GGA-PBEsol predicts that a (110) film of Ta3Ag2 (about 7 Å thick, with Cu for the outermost Ag) has a workfunction of 4.57 eV.

optB88-vdW predicts that the (100) surface plane of Ba₃Sr₂Ca (Cmmm) (t_film = 6.6 Å) has a workfunction of 2.40 eV.

r2SCAN+D3(BJ)-ATM gives the (001) surface plane of BaInSb (Pnma) (t_film = 9.9 Å) (remark: doubtful) a workfunction of 3.55 eV.

TM predicts that the (001) surface plane of CrPd₂Au₆ (C2/m) (t_film = 18.2 Å) (remark: not the ground state) has a workfunction of 5.06 eV.

vdW-DF-C09 predicts that the (110) surface plane of CaZr₄Zn₅ (P4/mmm) (t_film = 9.5 Å) has a workfunction of 3.25 eV.

GGA-PBEsol gives the (110) surface plane of Zr₂NbBi (P4/mmm) (t_film = 15.5 Å) a workfunction of 4.14 eV.

LDA predicts that the (100) surface of PuMn2Si2 (I4/mmm) (3.8 Å film) has a workfunction of 3.95 eV.

GGA-PBEsol predicts that the (001) surface plane of Zr₆NbRh₅ (Immm) (t_film = 13.7 Å) has a workfunction of 4.13 eV.

optPBE-vdW gives the (101̄0) surface plane of TiPd₂In (P6₃/mmc) (t_film = 3.8 Å) a workfunction of 4.65 eV.

r²SCAN predicts that the (111) surface plane of Co₃Ni (Pm3̄m) (t_film = 8.0 Å) has a workfunction of 4.95 eV.

optB88-vdW predicts that the (110) surface plane of ScZrRuIr (F4̄3m) (t_film = 9.1 Å) has a workfunction of 4.42 eV.

LDA gives the (100) surface plane of Sc₄CNO₂ (I4/mmm) (t_film = 11.2 Å) a workfunction of 2.82 eV.

LDA predicts that the (101) surface plane of Fe₂Ir₃Zn (P4/mmm) (t_film = 10.4 Å) has a workfunction of 4.44 eV.

r2SCAN+SOC predicts that the (110) surface of Sc8RuCu2 (C2/m) (8.9 Å film) has a workfunction of 3.17 eV.

vdW-DF2 predicts that the (101̄1) surface plane of Hf₆Zn₇ (R3̄m) (t_film = 4.4 Å) (remark: doubtful) has a workfunction of 3.24 eV.

HISS gives a (10-10) film of Hf6Sn2Ge (about 13 Å thick (on the ordered crystal's own axes)) a workfunction of 4.03 eV.

GGA-PBEsol predicts that the neutral tellurium vacancy in a sheet of GeTiTe₃ (30 atoms/cell) has a workfunction of 4.58 eV.

LDA gives a 2D form of Ni₅AlSe₂ (I4/mmm) (number of layers: 3) a workfunction of 4.72 eV.

r²SCAN gives the (010) surface plane of Ti₅Sb (Cmmm) (t_film = 13.0 Å) a workfunction of 4.42 eV.

rev-vdW-DF2 gives the (11-20) surface of In5Te2SeS2 (R-3m) (4.1 Å film) a workfunction of 4.90 eV.

HSE12s predicts that a (001)-oriented film of Nb₂Co₇ (ca. 12 Å thick) (remark: doubtful) has a workfunction of 4.57 eV.

GGA-PBEsol predicts that a (001) film of Pd2AuCu2 (about 9 Å thick ({110} on the underlying tetragonal axes), with Pt for the outermost Pd) has a workfunction of 5.26 eV.

r²SCAN predicts that the (100) surface plane of PtPb₂ (I4/mcm) (t_film = 10.5 Å) has a workfunction of 3.78 eV.

HSE gives the (101̄1) surface plane of AgCu₂Al₄ (R3̄m) (t_film = 12.0 Å) a workfunction of 4.20 eV.